DFT results

## K3Ce3US8 (potassium cerium uranium sulfide) [R-3m, #166]
r2SCAN+rVV10 results
electron mass (in the ab plane): 4.7 m_e

## CH5N3 [P212121, #19]
r2SCAN+rVV10 shifted to the HSE06 gap results
onset of direct absorption at 1 per μm: 6.22 eV
computed onset above band gap: 0.28 eV
onset of direct absorption at 10 per μm: 7.06 eV
direct absorption at 589 nm: 0.00 per μm
efficiency of an ideal solar cell 0.5 μm thick by direct absorption: 0.0 %

## BaLaAuSe3 [P21/m]
r2SCAN+rVV10 shifted to the HSE06 gap results
refractive index at 589 nm (along b): 2.94
refractive index at 589 nm (along c): 2.93
refractive index at 589 nm (perpendicular to the bc plane): 3.09

## Na2NiSi4O10 [P-1]
HSE06 results
computed least direct gap: 5.05 eV

## V4CuGaC2 (vanadium copper gallium carbide) [P-6m2, #187]
r2SCAN results
volume: 11.5 Å³/atom

## Cu2MgSnSe4 (copper magnesium tin selenide) [I-42m, #121]
r2SCAN results
mean Bader charge (Cu): 0.42 e
mean Bader charge (Mg): 1.64 e
mean Bader charge (Sn): 1.22 e
mean Bader charge (Se): -0.93 e

## RaGaH5 [P21]
r2SCAN + SOC results
valence spin splitting: 1 meV
conduction spin splitting: 21 meV

## Sr2BiPtO6 (strontium bismuth platinum oxide) [C2/m, #12]
r2SCAN results
hole mass (along c): 1.5 m_e
hole mass (along b): 2.0 m_e
hole mass (normal to the bc plane): 25 m_e

## IrS2 (iridium sulfide) [P-1, #2]
r2SCAN+rVV10 results
states at the Fermi level per eV per atom of its element (Ir 5d): 0.033
states at the Fermi level per eV per atom of its element (S 3p): 0.017

## Ni8Pt6Cu intermetallic [P-1, #2]
r2SCAN results
nearest neighbours (Ni–Pt): 2.54 Å
nearest neighbours (Pt–Cu): 2.59 Å

## ScFeRh2Sb2 (scandium iron rhodium antimonide) [Pmn21, #31]
r2SCAN results
mean Bader basin volume (Sc): 11.1 Å³
mean Bader basin volume (Fe): 13.3 Å³
mean Bader basin volume (Rh): 21.2 Å³
mean Bader basin volume (Sb): 24.8 Å³

## Ti3Fe4Ge4 (titanium iron germanide) [Immm, #71]
r2SCAN results
volume: 14.4 Å³/atom

## ScRhPt6 intermetallic [P4/mmm, #123]
r2SCAN results
wavelength (dip in reflectance): 630 nm
reflectance (dip in reflectance): 61 %

## VAuGa intermetallic [P4/nmm, #129]
r2SCAN results
states at Fermi level with spin-orbit coupling: 0.57 per eV per atom

## NiIr2Ge3 [R-3c]
r2SCAN results
formation energy: -0.29 eV/atom

## C18H18N2O2 [P-1, #2]
r2SCAN+rVV10 results
volume: 9.0 Å³/atom

## SrCeAsP [R3m, #160]
r2SCAN+rVV10 results
formation energy: -1.51 eV/atom

## Sc5SbTe4 [I4/m, #87]
r2SCAN+rVV10 results
permittivity at 633 nm (ε1): 3.6
permittivity at 633 nm (ε2): 5.0

## Y4RhZn3 intermetallic [P4/mmm, #123]
r2SCAN results
interband ε2 (0.5 eV): 34
interband ε2 (0.75 eV): 21
interband ε2 (1 eV): 18
interband ε2 (1.25 eV): 20
interband ε2 (1.5 eV): 18
interband ε2 (2 eV): 13

## CaNi2Ge2 (calcium nickel germanide) [I4/mmm, #139]
r2SCAN results
reflectance (450 nm): 40 %
reflectance (550 nm): 36 %
reflectance (633 nm): 44 %
reflectance (650 nm): 47 %

## CrMnRh4Al2 intermetallic [P4/mmm, #123]
r2SCAN results
formation energy: -0.76 eV/atom

## Ni6Zn5Si [Immm]
r2SCAN results
bulk modulus: 175 GPa

## TlNbTeO6 [Ima2, #46]
HSE06 results
computed band gap: 4.14 eV

## Y2Pt intermetallic [Pnma, #62]
r2SCAN results
colour CIELAB (L*): 77
colour CIELAB (a*): -2
colour CIELAB (b*): 12
colour CIELAB (C*): 13